First-principles data

Rb₂PdN₂O₄Cl₂(100) surface (#64), 7.6 Å thick layer
functional: DFT-r2SCAN
surface energy: 0.14 J/m2

beta-Co(110) surface, 3.7 Å thick layer
functional: MACE-MPA-0 (machine-learned potential)
surface energy: 2.64 J/m2
observed: Co (Fm-3m): mean surface energy = 1.95 J/m² (solid-vapour, near melting point)

FeRh₂Al₈(001) surface (#71), 10.7 Å thick layer
functional: MACE-MPA-0 (machine-learned potential)
remark: not the ground state
surface energy: 1.46 J/m2

CoNi₂(0001) surface (#164), 6.0 Å thick layer
functional: r²SCAN-L
remark: doubtful: it includes the strain energy of another functional's geometry
surface energy: 1.79 J/m2

YbHgSn(112̄0) surface (#186), 7.2 Å thick layer
functional: HSEsol
remark: doubtful: it includes the strain energy of another functional's geometry
surface energy: 0.90 J/m2

KRhSe2 (R3m), (11-20) surface, 7.7 Å film
functional: mBEEF
remark: doubtful: it includes the strain energy of another functional's geometry
surface energy: 0.57 J/m2

Zr₄IrGa(100) surface (#97), 6.6 Å thick layer
functional: r²SCAN+SOC
surface energy: 2.00 J/m2

Pb₄GeTe₅(110) surface (#79), 21.3 Å thick layer
functional: PET-OMat-S (machine-learned potential)
surface energy: 0.19 J/m2

TiCo₂NiSi₂(100) surface (#31), 3.6 Å thick layer
functional: DFT (LDA)
remark: doubtful: it includes the strain energy of another functional's geometry
surface energy: 2.30 J/m2

CaMgPt₂Al₂(101̄0) surface (#164), 11.4 Å thick layer
functional: MACE-MPA-0 (machine-learned potential)
surface energy: 1.44 J/m2

Sc₄Ru₃Fe(100) surface (#139), 4.5 Å thick layer
functional: DFT-r2SCAN
surface energy: 1.78 J/m2

Ti₄Mo(100) surface (#87), 3.6 Å thick layer
functional: MS1
remark: doubtful: it includes the strain energy of another functional's geometry
surface energy: 2.35 J/m2

PtPdNi₂(112̄0) surface (#166), 4.0 Å thick layer
functional: DFT-r2SCAN
surface energy: 2.01 J/m2

IrSiTe(001) surface (#14), 14.5 Å thick layer
functional: LAK
remark: doubtful: it includes the strain energy of another functional's geometry
surface energy: 0.97 J/m2

Co₄NiCu₂(112̄0) surface (#160), 6.1 Å thick layer
functional: DFT-PBEsol
surface energy: 2.58 J/m2

avogadrite (KBF₄), (100)-oriented surface, 13.0 Å thick layer
functional: HISS
remark: doubtful: it includes the strain energy of another functional's geometry
surface energy: 0.21 J/m2

RhNbO₄(001) surface (#13), 5.1 Å thick layer
functional: MACE-MPA-0 (machine-learned potential)
surface energy: 0.90 J/m2

HfTa₅Mo₄(110) surface (#123), 4.5 Å thick layer
functional: DFT-HSE06
remark: doubtful: it includes the strain energy of another functional's geometry
surface energy: 2.69 J/m2

V₂Al₃(110) surface (#83), 8.5 Å thick layer
functional: DFT (LDA)
remark: doubtful: it includes the strain energy of another functional's geometry
surface energy: 2.51 J/m2

Ni₃Ge(100) surface (#59), 8.1 Å thick layer
functional: DFT (LDA)
remark: doubtful: it includes the strain energy of another functional's geometry
surface energy: 2.11 J/m2

KIrS₂(112̄0) surface (#164), 7.3 Å thick layer
functional: PET-MAD-S 1.6 (machine-learned potential)
surface energy: 0.95 J/m2

Sc₃Pt₂Al(100) surface (#71), 7.1 Å thick layer
functional: DFT-HSE06
remark: doubtful: it includes the strain energy of another functional's geometry
surface energy: 1.43 J/m2

Ca2Pd2Ga (C2/c), (010) surface, 5.6 Å film
functional: DFT-HSE06
remark: doubtful: it includes the strain energy of another functional's geometry
surface energy: 0.99 J/m2

LiNi₂Si(110) surface (#225), 7.7 Å thick layer
functional: r²SCAN+rVV10
surface energy: 1.60 J/m2

ZrTi₂VN₄(112̄0) surface (#166), 6.0 Å thick layer
functional: DFT-PBEsol
surface energy: 2.65 J/m2

ZnSnO₃(010) surface (#30), 11.7 Å thick layer
functional: DFT-r2SCAN
surface energy: 1.33 J/m2

Rb₃RhH₆(110) surface (#225), 6.1 Å thick layer
functional: DFT-HSE06
surface energy: 0.28 J/m2

Al2MnWO8 (Cmmm), (100) surface, 9.3 Å film
functional: DFT-PBEsol
surface energy: 2.24 J/m2

Pd₈Si₂S(110) surface (#12), 3.8 Å thick layer
functional: DFT-HSE06
remark: doubtful: it includes the strain energy of another functional's geometry
surface energy: 1.25 J/m2

La₃Y₂(0001) surface (#166), 14.6 Å thick layer
functional: DFT (LDA)
remark: doubtful: it includes the strain energy of another functional's geometry
surface energy: 0.81 J/m2

Mg₂C₃(100) surface (#12), 4.7 Å thick layer
functional: DFT (LDA)
remark: doubtful: it includes the strain energy of another functional's geometry
surface energy: 1.57 J/m2

TiNbSi(101̄0) surface (#189), 11.7 Å thick layer
functional: r²SCAN+D3(BJ)
surface energy: 3.06 J/m2